First-principles data

r2SCAN-D4/SMD//B3LYP-D4 with no outer waters run on aqueous conversion of [NbO(O2)(OH)3(H2O)]²⁻ (distorted pentagonal bipyramidal, singlet, ligand bound by 2 O) to [Nb(O2)(OH)5]²⁻ (pentagonal bipyramidal, singlet, ligand bound by 2 O), balanced by liquid water; ligand, in any protonation state: peroxide (remark: not checked against measurements) finished: standard Gibbs energy change at 25 °C = -0.3 kJ/mol
ωB97M-V/SMD//B3LYP-D4 with no outer waters run on aqueous conversion of [Ni(NO3)(H2O)5]⁺ (octahedral, triplet, ligand bound by 1 O) to [Ni(NO3)(H2O)4]⁺ (octahedral, triplet, ligand bound by 2 O), balanced by liquid water; ligand, in any protonation state: nitrate (remark: not checked against measurements) finished: standard Gibbs energy change at 25 °C = 11.1 kJ/mol
PBE0-D3(BJ)/SMD//B3LYP-D4 with no outer waters run on the aqueous conversion of [Ti(C5H8NO2)(OH)3(H2O)] (distorted octahedral, singlet, ligand bound by 1 amine N and 1 carboxyl O) to [Ti(C5H8NO2)(OH)3] (trigonal bipyramidal, singlet, ligand bound by 1 amine N and 1 carboxyl O), balanced by liquid water; ligand, in any protonation state: L-prolinate (remark: not checked against measurements) finished: standard Gibbs energy change at 25 °C = 5.3 kJ/mol
PBE0-D3(BJ)/SMD//B3LYP-D4 with no outer waters run on aqueous conversion of [Fe(NH2OH)3(H2O)3]³⁺ (octahedral, sextet, ligand bound by 3 O on N, protonated at amine N ×3) to [Fe(NH2OH)3(H2O)3]³⁺ (octahedral, doublet, ligand bound by 3 O on N, protonated at amine N ×3), ligand, in any protonation state: hydroxylamine (remark: not checked against measurements) finished: standard Gibbs energy change at 25 °C = 97.8 kJ/mol
ωB97M-V/SMD//B3LYP-D4 with no outer waters run on aqueous conversion of [In(C2O4)2(H2O)2]⁻ (distorted octahedral, singlet, ligand bound by 4 carboxyl O) to [In(C2O4)2(H2O)3]⁻ (pentagonal bipyramidal, singlet, ligand bound by 4 carboxyl O), balanced by liquid water; ligand, in any protonation state: oxalate (remark: not checked against measurements) finished: standard Gibbs energy change at 25 °C = 11.0 kJ/mol
PBE0-D3(BJ)/SMD//B3LYP-D4 with no outer waters run on the aqueous conversion of [PbCl(H2O)3]⁺ (distorted seesaw, singlet) to [PbCl(H2O)4]⁺ (square pyramidal, singlet), balanced by liquid water (remark: not checked against measurements) finished: standard Gibbs energy change at 25 °C = 6.5 kJ/mol
LC-ωPBE-D3(BJ)/SMD//B3LYP-D4 with no outer waters run on aqueous conversion of [Zn(C3H6NO2)(H2O)4]⁺ (octahedral, singlet, ligand bound by 1 amine N and 1 carboxyl O) to [Zn(C3H6NO2)(H2O)5]⁺ (octahedral, singlet, ligand bound by 1 amine N), balanced by liquid water; ligand, in any protonation state: β-alaninate (remark: not checked against measurements) finished: standard Gibbs energy change at 25 °C = 34.9 kJ/mol
r2SCAN-D4/SMD//B3LYP-D4 with no outer waters run on the aqueous conversion of [Cu(C6H5O7)(H2O)3]⁻ (octahedral, doublet, ligand bound by 1 alcohol OH and 2 carboxyl O, protonated at coordinated alcohol O) to [Cu(C6H5O7)(H2O)2]⁻ (square pyramidal, doublet, ligand bound by 1 alcohol OH and 2 carboxyl O, protonated at coordinated alcohol O), balanced by liquid water; ligand, in any protonation state: citrate (remark: not checked against measurements) finished: standard Gibbs energy change at 25 °C = -2.4 kJ/mol
ωB97M-V/SMD//B3LYP-D4 with no outer waters run on the aqueous conversion of [NbO(O2)2(OH)]²⁻ (roughly pentagonal pyramidal, singlet, ligand bound by 4 O) to [Nb(O2)2(OH)3]²⁻ (pentagonal bipyramidal, singlet, ligand bound by 4 O), balanced by liquid water; ligand, in any protonation state: peroxide (remark: not checked against measurements) finished: standard Gibbs energy change at 25 °C = 22.7 kJ/mol
LC-ωPBE-D3(BJ)/SMD//B3LYP-D4 with no outer waters run on the aqueous conversion of [B(C4H4O6)(OH)2]⁻ (tetrahedral, singlet, ligand bound by 1 alcohol O and 1 carboxyl O, protonated at alcohol O and carboxyl O) to [B(C4H3O6)(OH)]⁻ (trigonal planar, singlet, ligand bound by 2 alcohol O, protonated at carboxyl O), balanced by liquid water; ligand, in any protonation state: L-tartrate (remark: not checked against measurements) finished: standard Gibbs energy change at 25 °C = -1.1 kJ/mol
r2SCAN-D4/SMD//B3LYP-D4 with no outer waters run on aqueous conversion of [YCl2(H2O)6]⁺ (dodecahedral, singlet) to [YCl2(H2O)5]⁺ (capped trigonal prismatic, singlet), reaction balanced with liquid water (remark: not checked against measurements) finished: standard Gibbs energy change at 25 °C = 7.5 kJ/mol
PBE0-D3(BJ)/SMD//B3LYP-D4 with no outer waters run on aqueous conversion of [ZrCl(H2O)7]³⁺ (dodecahedral, singlet) to [ZrCl(H2O)8]³⁺ (tricapped trigonal prismatic, singlet), reaction balanced with liquid water (remark: not checked against measurements) finished: standard Gibbs energy change at 25 °C = 27.4 kJ/mol
r2SCAN-D4/SMD//B3LYP-D4 with no outer waters run on the aqueous conversion of [Ru(HO2)(OH)3(H2O)2] (octahedral, triplet, ligand bound by 1 O, protonated at O) to [Ru(HO2)(OH)3(H2O)2] (octahedral, singlet, ligand bound by 1 O, protonated at O), ligand, in any protonation state: peroxide (remark: not checked against measurements) finished: standard Gibbs energy change at 25 °C = 14.3 kJ/mol
PBE0-D3(BJ)/SMD//B3LYP-D4 with no outer waters run on aqueous conversion of [Ta(C6H6O7)(OH)3(H2O)] (distorted octahedral, singlet, ligand bound by 1 alcohol O and 1 carboxyl O, protonated at carboxyl O ×2) to [Ta(C6H6O7)(OH)3] (octahedral, singlet, ligand bound by 1 alcohol O and 2 carboxyl O, protonated at carboxyl O ×2), balanced by liquid water; ligand, in any protonation state: citrate (remark: not checked against measurements) finished: standard Gibbs energy change at 25 °C = -1.0 kJ/mol
r2SCAN-D4/SMD//B3LYP-D4 with no outer waters run on aqueous conversion of [YF3(H2O)4] (capped octahedral, singlet) to [YF3(H2O)3] (octahedral, singlet), reaction balanced with liquid water (remark: not checked against measurements) finished: standard Gibbs energy change at 25 °C = 0.7 kJ/mol
ωB97M-V/SMD//B3LYP-D4 with 12 explicit outer waters and a learned potential's vibrations run on the aqueous conversion of [TiO(C2H4NO2)(OH)3(H2O)]²⁻ (octahedral, singlet, ligand bound by 1 amine N) to [TiO(C2H4NO2)(OH)3]²⁻ (octahedral, singlet, ligand bound by 1 amine N and 1 carboxyl O), balanced by liquid water; ligand, in any protonation state: glycinate (remark: not checked against measurements; unsure by about 10 kJ/mol) finished: standard Gibbs energy change at 25 °C = 4.0 kJ/mol